A neutral In-on-Rh antisite (site 1 of 3) in Ca2Rh4InGa3 (P-4m2) (30-atom cell, from the pure elements) was studied in r²SCAN+SOC, where its formation energy equals 1.7 eV.

Within r²SCAN+SOC, the neutral Pd vacancy (VPd) (next to 10 Pd and 2 Pt) in Pt2Pd7 (P-31m) (27-atom cell, Pd-rich) (remark: doubtful: it includes the strain energy of another functional's geometry) is found to have a formation energy of 1.2 eV.

A neutral La self-interstitial (La_i) in La4Rh3 (I-43d) (28-atom cell, Rh-rich) was studied in PET-OMat-S (machine-learned potential), where its formation energy equals 3.4 eV.

The neutral Y vacancy (VY) (4-fold site) in Y3Al2 (P4/mbm) (30-atom cell, Al-rich) was studied in PET-OMAD-S (machine-learned potential) (remark: doubtful: it relaxed to a cell whose proportions differ from the given one's by over 8%), where its formation energy equals 1.1 eV.

Within r²SCAN+SOC, the neutral Si vacancy (VSi) (site 1 of 2) in W3MoSi2C6 (P3m1) (48-atom cell, from the pure elements) (remark: doubtful: it includes the strain energy of another functional's geometry) is found to have a formation energy of 4.2 eV.

Within HSE06, a neutral H interstitial in Cd5STe4 (Cm) (30-atom cell, from the pure elements) (remark: doubtful: it includes the strain energy of another functional's geometry) is found to have a formation energy of 2.1 eV.

Within r²SCAN+D3(BJ), neutral Zn on the N site (ZnN) in Sc3ZnN (Imma) (30-atom cell, from the pure elements) (remark: doubtful: it includes the strain energy of another functional's geometry) is found to have a formation energy of 8.4 eV.

A neutral Sr vacancy in SrCuF4 (I4/mcm) (24-atom cell, from the pure elements) was studied in r²SCAN+rVV10, where its formation energy equals 12.2 eV.

Within SCAN+rVV10, a neutral Mg vacancy in MgPdGa (I4mm) (27-atom cell, from the pure elements) (remark: doubtful: it includes the strain energy of another functional's geometry) is found to have a formation energy of 1.7 eV.

Neutral Co on the Ti site (CoTi) (13-fold site) in Ti5Co2 (C2/c) (28-atom cell, Co-rich) was studied in r²SCAN, where its formation energy equals 0.6 eV.

The neutral Ag vacancy (VAg) in Sc2MnAgC (P4/mmm) (30-atom cell, from the pure elements) was studied in SevenNet-l3i5 (machine-learned potential) (remark: not the ground state), where its formation energy equals 1.1 eV.

Within SevenNet-0 (machine-learned potential), a neutral Br vacancy in a sheet of YFBr2 (36-atom cell, from the pure elements) is found to have a formation energy of 2.9 eV.

Within r²SCAN, the neutral At vacancy (VAt) in TlAt (thallium(I) astatide) (Fm-3m) (32-atom cell, Tl-rich) (remark: doubtful) is found to have a formation energy of 1.3 eV.

Within r²SCAN, a neutral Au-on-Sn antisite (site 2 of 3) in AuCu5Sn3Bi3 (P3m1) (36-atom cell, from the pure elements) is found to have a formation energy of 0.3 eV.

Neutral Ga on the Te site (GaTe) (site 4 of 4) in InGa4Te7 (Pmn2_1) (24-atom cell, from the pure elements) was studied in HSE06 (remark: doubtful: it includes the strain energy of another functional's geometry), where its formation energy equals 1.0 eV.

Neutral Al on the Co site (AlCo) (6-fold site) in Co2Al5 (P6_3/mmc) (28-atom cell, Co-rich) was studied in MACE-MPA-0 (machine-learned potential), where its formation energy equals 4.0 eV.

Within PBEsol, a neutral Ni-on-Zr antisite in Zr3Ni4Si2 (P31m) (27-atom cell, from the pure elements) is found to have a formation energy of 2.0 eV.

Within LDA, the neutral N vacancy (VN) (next to 3 Hf and 3 Ti) in Ti5Hf2C2N5 (P-1) (28-atom cell, from the pure elements) (remark: doubtful: it includes the strain energy of another functional's geometry) is found to have a formation energy of 3.6 eV.

Neutral As on the Zn site (AsZn) in CaZnAsH (R-3m) (56-atom cell, from the pure elements) was studied in r²SCAN, where its formation energy equals 2.3 eV.

A neutral Rb interstitial in Rb2PdAgF6 (I4/mmm) (30-atom cell, from the pure elements) was studied in PBEsol, where its formation energy equals 0.6 eV.

The neutral Mg vacancy (VMg) in Mg2Sc2Cu (I4/mmm) (25-atom cell, from the pure elements) was studied in vdW-DF2 (remark: doubtful: it includes the strain energy of another functional's geometry), where its formation energy equals 1.2 eV.

A neutral Si-on-Co antisite in ThCr2Si2-type LaCo2Si2 (I4/mmm) (25-atom cell, from the pure elements) was studied in r²SCAN, where its formation energy equals 0.9 eV.

Neutral Zn on the Ge site (ZnGe) in Ca3ZnAl3Ge2 (P-62m) (27-atom cell, from the pure elements) was studied in optB86b-vdW (remark: doubtful: it includes the strain energy of another functional's geometry), where its formation energy equals 1.0 eV.

A neutral F interstitial in K3Ta2NbO9 (Cmmm) (30-atom cell, from the pure elements) was studied in optB88-vdW (remark: doubtful: it includes the strain energy of another functional's geometry), where its formation energy equals 0.8 eV.